Computed values

formula & case & method & remark & ²⁹Si isotropic hyperfine coupling constant [MHz] & anisotropic ²⁹Si hyperfine constant b (A∥ = a + 2b) [MHz] \\
\hline
diamond cubic silicon & complex of the C interstitial and a substitutional Pt dopant (C$_{i}$–Pt$_{Si}$), charge -1, spin 1/2, about Cs symmetry, nucleus: Si with 4 Si at 2.34 to 2.36 Å, 3.24 Å from the atom with the most spin, mean of 2 alike & hybrid DFT (HSE06) & the isotropic part lacks core polarization & -38.8 & -3.98 \\